Simulation summary

HSE06 on r2SCAN geometries run on amorphous phase of In-Ga-Zn-O with 1:4:1 cation stoichiometry, Ga atom (neighbours O at 1.85, 1.88 and 1.89 Å; H at 1.60 Å; nearest metal In at 3.04 Å; 1.6 Å from the defect) at an O vacancy holding one H (charge 0; as H on metal; the missing O was bonded to 2 Ga and 1 Zn; nearest metals Ga at 1.8 Å, Ga at 1.9 Å, Zn at 2.1 Å, Zn at 3.5 Å and In at 3.7 Å) (remark: not checked against measurements; a learned potential made the glass; it may ionize in a larger cell; this method's Ga and In couplings were 30 to 70% too small in two measured radicals; the isotropic part lacks core polarization; this form is never the stable one in HSE06) finished: ⁶⁹Ga isotropic HFC constant = 1256 MHz, ⁶⁹Ga principal hyperfine coupling (smallest in magnitude) = 1226 MHz, intermediate-magnitude principal value of the ⁶⁹Ga hyperfine tensor = 1226 MHz, principal ⁶⁹Ga HFCC (largest in magnitude) = 1317 MHz
HSE06 on r2SCAN geometries run on amorphous Ga-Zn oxide (Ga:Zn = 5:1), Ga atom (neighbours O at 1.84, 1.85, 1.88 and 1.90 Å; nearest metal Ga at 3.08 Å; 4.25 Å from the defect) at an O vacancy holding one H (charge 0; as H on metal; the missing O was bonded to 2 Ga and 2 Zn; nearest metals Zn at 1.8 Å, Ga at 1.9 Å, Ga at 2.0 Å, Zn at 2.2 Å and Ga at 3.3 Å) (remark: not checked against measurements; a learned potential made the glass; it may ionize in a larger cell; this method's Ga and In couplings were 30 to 70% too small in two measured radicals; the isotropic part lacks core polarization; this form is never the stable one in HSE06) finished: ⁶⁹Ga isotropic HFC constant = 99.0 MHz, ⁶⁹Ga principal hyperfine coupling (smallest in magnitude) = 96.0 MHz, intermediate-magnitude principal value of the ⁶⁹Ga hyperfine tensor = 97.0 MHz, principal ⁶⁹Ga HFCC (largest in magnitude) = 103 MHz
r²SCAN run on amorphous InGaZnO4 of low density (5.24 g/cm³), metal with the most spin at an O vacancy holding one H (charge 0; with one electron trapped on metals) (remark: not checked against measurements; a learned potential made the glass; this method's Ga and In couplings were 30 to 70% too small in two measured radicals; the isotropic part lacks core polarization; such forms are almost never the stable ones; some sites may ionize in a larger cell; some sites aren't minima in HSE06; some sites have a separate and much higher structure than the next lower charge's) finished: ⟨A_iso(⁶⁹Ga)⟩ over 12 sites where that is Ga = 1800 MHz, minimum ⁶⁹Ga A_iso over 12 sites where that is Ga = 832 MHz, maximum ⁶⁹Ga A_iso over 12 sites where that is Ga = 3969 MHz, scatter (1σ) of the isotropic ⁶⁹Ga hyperfine coupling over 12 sites where that is Ga = 997 MHz